Simulation summary

Task: estimate the r2SCAN+rVV10 result for polar orthorhombic (Pca21) HfO2 with Sr on 6.25% of the cation sites and compensating vacancies on 3.12% of the O sites ((111) film at -2% biaxial strain, one quasi-random Hf30Sr2O62 cell, single domain, axis 1 the long one and 3 along the polarization as counted from fluorite) (remark: not checked against measurements).
Answer: C11 400 GPa, C22 373 GPa, C33 371 GPa, C23 125 GPa, C13 135 GPa and C12 165 GPa

Task: estimate the PBEsol result for HfO₂ (polar orthorhombic Pca2₁) doped with Y on 12.5% of the cation sublattice and charge-balanced by vacancies on 3.12% of O sites (biaxially strained (0%) (001) film, one Hf₂₈Y₄O₆₂ special quasi-random supercell, monodomain state, direction 1 the long axis and direction 3 the polar axis, with P measured from fluorite) (remark: not checked against measurements).
Answer: C11 335 GPa, C22 369 GPa, C33 374 GPa, C23 130 GPa, C13 115 GPa and C12 144 GPa

Q: What does LDA give for polar orthorhombic (Pca21) ZrO2 with Mg on 3.12% of the cation sites and Ta on 6.25% of the cation sites (stress-free, one quasi-random Zr29Ta2MgO64 cell, single domain, axis 1 the long one and 3 along the polarization as counted from fluorite) (remark: not checked against measurements)?
A: The C11 is 394 GPa, the C22 is 388 GPa, the C33 is 370 GPa, the C23 is 130 GPa, the C13 is 123 GPa and the C12 is 160 GPa.

Task: estimate the r2SCAN result for wurtzite GaN co-doped with Ca (8.33% of cation sites) and Hf (8.33% of cation sites) ((0001) layer biaxially strained by -2%, one quasi-random Ga₄₀Ca₄Hf₄N₄₈ structure, one polar domain) (remark: not checked against measurements).
Answer: C11 321 GPa, C12 152 GPa, C13 114 GPa, C33 335 GPa and C44 73 GPa

Task: estimate the r2SCAN result for polar orthorhombic HfO₂ (space group Pca2_1) with 3.12% of the cations replaced by La and 1.56% of the anions replaced by F (fully relaxed (zero stress), one Hf₃₁LaO₆₃F SQS realization, single ferroelectric domain, Voigt axes 1 ∥ long lattice vector and 3 ∥ P counted from fluorite) (remark: not checked against measurements).
Answer: C11 372 GPa, C22 404 GPa, C33 393 GPa, C23 133 GPa, C13 109 GPa and C12 145 GPa

Task: estimate the LDA result for wurtzite Al₀.₆₇Sc₀.₃₃N doped with 2.08% In on the cation sites (cell and ions relaxed to zero stress, one Al₃₁Sc₁₆InN₄₈ SQS cell, single ferroelectric domain) (remark: not checked against measurements).
Answer: C11 306 GPa, C12 158 GPa, C13 141 GPa, C33 188 GPa and C44 99 GPa

Task: estimate the LDA result for ZrO₂ (polar orthorhombic Pca2₁) doped with Sc on 6.25% of the cation sublattice and charge-balanced by vacancies on 1.56% of O sites (biaxially strained (-2%) (111) film, one Zr₃₀Sc₂O₆₃ special quasi-random supercell, monodomain state, direction 1 the long axis and direction 3 the polar axis, with P measured from fluorite) (remark: not checked against measurements).
Answer: C11 419 GPa, C22 396 GPa, C33 378 GPa, C23 141 GPa, C13 152 GPa and C12 192 GPa

Q: What does r2SCAN+rVV10 give for wurtzite GaN co-doped with Zn (16.7% of cation sites) and Zr (16.7% of cation sites) ((0001) layer biaxially strained by +2%, one quasi-random Ga₃₂Zn₈Zr₈N₄₈ structure, one polar domain) (remark: not checked against measurements)?
A: The C11 is 271 GPa, the C12 is 118 GPa, the C13 is 107 GPa, the C33 is 235 GPa and the C44 is 82 GPa.

Task: estimate the PBEsol result for polar orthorhombic (Pca21) HfO2 with Ce on 6.25% of the cation sites ((001) film at +1% biaxial strain, one quasi-random Hf30Ce2O64 cell, single domain, axis 1 the long one and 3 along the polarization as counted from fluorite) (remark: not checked against measurements).
Answer: C11 328 GPa, C22 379 GPa, C33 363 GPa, C23 123 GPa, C13 101 GPa and C12 123 GPa

Task: estimate the r2SCAN+rVV10 result for ZrO₂ (polar orthorhombic Pca2₁) doped with Gd on 6.25% of the cation sublattice and charge-balanced by vacancies on 1.56% of O sites (biaxially strained (0%) (001) film, one Zr₃₀Gd₂O₆₃ special quasi-random supercell, monodomain state, direction 1 the long axis and direction 3 the polar axis, with P measured from fluorite) (remark: not checked against measurements).
Answer: C11 353 GPa, C22 378 GPa, C33 382 GPa, C23 132 GPa, C13 117 GPa and C12 147 GPa

Q: What does LDA give for HfO₂ (polar orthorhombic Pca2₁) doped with Sc on 6.25% of the cation sublattice and charge-balanced by vacancies on 1.56% of O sites (biaxially strained (-2%) (111) film, one Hf₃₀Sc₂O₆₃ special quasi-random supercell, monodomain state, direction 1 the long axis and direction 3 the polar axis, with P measured from fluorite) (remark: not checked against measurements)?
A: The C11 is 453 GPa, the C22 is 420 GPa, the C33 is 408 GPa, the C23 is 151 GPa, the C13 is 158 GPa and the C12 is 198 GPa.

Task: estimate the PBEsol result for w-Zn₀.₆₇Mg₀.₃₃O with 4.17% Y and 2.08% compensating vacancies on the cation sublattice (cell and ions relaxed to zero stress, one Zn₂₉Mg₁₆Y₂O₄₈ SQS cell, single ferroelectric domain) (remark: not checked against measurements).
Answer: C11 184 GPa, C12 111 GPa, C13 95 GPa, C33 158 GPa and C44 41 GPa

Q: What does LDA give for Hf₀.₅Zr₀.₅O₂ (Pca2₁) doped with Ti at 6.25% of the cation sublattice (biaxially strained (-2%) (001) film, one Hf₁₅Zr₁₅Ti₂O₆₄ special quasi-random supercell, monodomain state, direction 1 the long axis and direction 3 the polar axis, with P measured from fluorite) (remark: not checked against measurements)?
A: The C11 is 474 GPa, the C22 is 411 GPa, the C33 is 421 GPa, the C23 is 157 GPa, the C13 is 153 GPa and the C12 is 214 GPa.

Task: estimate the LDA result for w-AlN with 12.5% Hf and 4.17% compensating vacancies on the cation sublattice (cell and ions relaxed to zero stress, one Al₄₀Hf₆N₄₈ SQS cell, single ferroelectric domain) (remark: not checked against measurements).
Answer: C11 331 GPa, C12 145 GPa, C13 119 GPa, C33 246 GPa and C44 103 GPa

Task: estimate the HSE06 result for wurtzite GaN co-doped with Zn (8.33% of cation sites) and Si (8.33% of cation sites) (cell and ions relaxed to zero stress, one Ga₄₀Zn₄Si₄N₄₈ SQS cell, single ferroelectric domain) (remark: not checked against measurements).
Answer: C11 362 GPa, C12 132 GPa, C13 98 GPa, C33 390 GPa and C44 98 GPa

Q: What does r2SCAN+rVV10 give for wurtzite Al₀.₈₃Sc₀.₁₇N doped with 8.33% Ga on the cation sites (cell and ions relaxed to zero stress, one Al₃₆Sc₈Ga₄N₄₈ SQS cell, single ferroelectric domain) (remark: not checked against measurements)?
A: The C11 is 348 GPa, the C12 is 146 GPa, the C13 is 124 GPa, the C33 is 292 GPa and the C44 is 107 GPa.